Calculated properties

Compound	Space group	System	Theory	Remark	Energy of substitution [eV]
YB2C2	C2/m	O-on-B substitution (O_B), 1 in every 12 substituted	PBE	-	1.10
Bi4SeS	P-3m1	Te-on-S substitution (Te_S), 1 in every 6 substituted	PBE+D3(BJ)	-	0.47
titanium nitride	I4/mmm	C-on-N substitution (C_N), +0.75% biaxial strain in the (001) plane, 1/16 doping	r2SCAN	-	1.60
ZnAlGaSe4	I-4	Cd-on-Ga substitution (Cd_Ga), 1 in every 5 substituted	r2SCAN	-	1.46
CoNi	P-6m2	Ir-on-Co substitution (Ir_Co), 1 in every 18 substituted	PBEsol	-	0.23
ZrAl3	C2/m	Ta substituting for Zr, 1 in 8	r2SCAN	-	1.06
TiSi	Cmmm	Mg substituting for Ti, 1 in 16	r2SCAN	-	1.55
RbMgBO3	P63/mmc	Ge substituting for B, 1 in 6	PET-OMat-S (machine-learned potential)	-	3.79
Ti3Zn3N	Fd-3m	C-on-N substitution (C_N), 1 in every 4 substituted	MACE-MPA-0 (machine-learned potential)	-	2.04
W2S3Se	P3m1	As-on-Se substitution (As_Se), 1 in every 4 substituted	rev-vdW-DF2	-	1.57
LiScS2	R-3m	Sb-on-S substitution (Sb_S), 1 in every 14 substituted	PBE	-	3.95
TaNbN2	Imm2	Ti substituting for Ta, 1 in 9	PBE	-	-0.62
NbMoS4	P-6m2	Ta substituting for Mo, 1 in 4	optB88-vdW	doubtful: it includes the strain energy of another functional's geometry	-0.92
GeSiO4	Cmmm	Ag-on-Si substitution (Ag_Si), 1 in every 4 substituted	PET-OMat-S (machine-learned potential)	-	9.69
B2 ruthenium aluminide	-	Si-on-Al substitution (Si_Al), 1 in every 16 substituted	LDA	-	-0.57
InGaSeTe	P1	Bi-on-Te substitution (Bi_Te) (site 1 of 2), 1 in every 8 substituted	PBE+D3(BJ)	-	1.25
HgAl2S4	I41/amd	In-on-Hg substitution (In_Hg), 1 in every 4 substituted	MACE-MPA-0 (machine-learned potential)	-	-0.71
Zr2Ti3N5	R-3m	Hf substituting for Zr, 1 in 8	PBEsol	-	0.02
Ti3SnS8	-	Sc-on-Ti substitution (Sc_Ti) in a sheet, 1 in every 9 substituted	r²SCAN+rVV10	doubtful: it includes the strain energy of another functional's geometry	-0.37
WSTe	P-6m2	As-on-S substitution (As_S), 1 in every 8 substituted	SevenNet-l3i5 (machine-learned potential)	doubtful: it includes the strain energy of another functional's geometry	1.32
TaRu2Al	P4/mmm	Pt substituting for Ru, 1 in 16	PET-MAD-S 1.6 (machine-learned potential)	-	0.15
NbSi2	P3112	Ta substituting for Nb, 1 in 9	PET-OMAD-S (machine-learned potential)	-	0.23
TiTaSi2	P-6m2	Ga-on-Si substitution (Ga_Si), 1 in every 18 substituted	PET-OMAD-S (machine-learned potential)	-	0.37
Hf2TiSe6	P-3m1	Nb-on-Ti substitution (Nb_Ti), 1 in every 4 substituted	r²SCAN+D3(BJ)	doubtful: it includes the strain energy of another functional's geometry	1.15
B-type scandium oxide	C2/m	N-on-O substitution (N_O) (site 2 of 5), 1 in every 18 substituted	SevenNet-0 (machine-learned potential)	-	5.07
Cd3SSe2	Cm	P-on-S substitution (P_S) (site 1 of 2), 1 in every 6 substituted	PBEsol	-	2.21
CdZn3S3Se	R3m	Bi substituting for Cd, 1 in 4	PBEsol	-	2.44
MgCdZnO3	P3m1	Cl-on-O substitution (Cl_O) (site 5 of 6), 1 in every 18 substituted	SevenNet-0 (machine-learned potential)	-	1.53
hcp lithium	P63/mmc	W on a lattice site (W_Li), 1 in every 48 substituted	BLYP	-	3.07
SiO2	R32	C substituting for Si, 1 in 9	PET-OMat-S (machine-learned potential)	-	6.12
HfReS2Se2	P-6m2	Br substituting for S, 1 in 8	LDA	doubtful: it includes the strain energy of another functional's geometry	1.07
WMoS2Te2	P3m1	Nb-on-W substitution (Nb_W), 1 in every 4 substituted	rev-vdW-DF2	-	-1.23